Simulation summary

* monoclinic Pb2Sn3S8 [C2/m, monoclinic]: r2SCAN+rVV10 electron effective mass m_n* (density of states) 0.95 m_0, effective conduction band density of states (300 K) 2.3e+19 per cm³, spacing of the two lowest CBs 0.66 eV, hole effective mass 0.70 m_0, hole DOS effective mass 1.2 m_0, N_V (300 K) 3.2e+19 per cm³
* SmPdAl [Pnma]: r²SCAN bulk elastic modulus 98 GPa